First-principles data

SnO<sub>2</sub> (P42/mnm) doped on the Sn site at an atomic ratio W/(W+Sn) of 6.25% (1.7×10²¹ cm⁻³), neutral dopants arranged periodically, fixed undoped r2SCAN cell, without spin-orbit interaction | DFT (r2SCAN) (remark: not checked against measurements; dopant states pin the Fermi level, so the carrier count is an estimate) | mean energy of the lowest majority-spin W d level in the conduction band (above the valence band edge) 3.04 eV | bottom of the lowest majority-spin W d level in the conduction band (above the valence band edge) 2.96 eV | top of the lowest majority-spin W d level in the conduction band (above the valence band edge) 3.14 eV | occupied fraction of the lowest W d-derived majority-spin level inside the conduction band 49 % | share on W of the lowest majority-spin W d level in the conduction band 65 %